Crystal	Symmetry	System	Functional	Remark	Result
Cu3BiSe4	Pmm2	-	OFR2	-	mean density of states in a window of roughly ±0.4 eV centred on EF 0.626 states/eV per atom
Al₉Ni₂	P2₁/c	substitutional zinc on the aluminum site (Zn_Al) (site 5 of 5), 1 in 36	LDA	-	mean density of states in a window of roughly ±0.4 eV centred on EF 0.322 states/eV per atom
H4NI	P4/nmm	neutral I vacancy, 48-atom cell	r2SCAN	-	total spin magnetic moment of the cell 1 μB; largest atomic spin magnetic moment 0.025 μB
FeRaLiF₆(112̄0) slab	P312	5.3 Å film	HISS	-	IP 9.6 eV
wolframite-type scandium niobate	-	substitutional nickel on the scandium site (Ni_Sc), 1 in 4	mBJ	-	total spin magnetic moment of the cell 3 μB; largest atomic spin magnetic moment 2.177 μB
ordered Hf₁.₅Zr₀.₅CN	R3m	neutral missing hafnium atom (v_Hf) (site 3 of 3), 32-atom cell, from the pure elements	BLYP	doubtful: it includes the strain energy of another functional's geometry	defect formation energy 4.4 eV
Cu₂RhSc₃	-	thin (101̄0)-oriented layer, about 8 Å thick ({211} on the underlying cubic axes), with Ag for the outermost Cu	HSE06	-	mean density of states in a window of roughly ±0.2 eV centred on EF 0.613 states/eV per atom
Sn₃Pt₂	P6₃/mmc	substitutional ruthenium on the tin site (Ru_Sn) (10-fold site), 16.7% Ru	r2SCAN	-	unit-cell edge length a 4.254 Å; cell parameter along the c axis 13.21 Å; average bond length at the dopant site (10 nearest neighbors) 2.933 Å; ΔV_atom/V_atom -4.154 %